Computed values

According to PET-MAD, harmonic, on a structure that the potential relaxed and DFT didn't, Hf9 Pt1 Re3 Si1 in P6_3/mmc, No. 194 (element: Si) has an rms displacement of Si along one axis at 298 K from a machine-learned potential of 0.068 Å.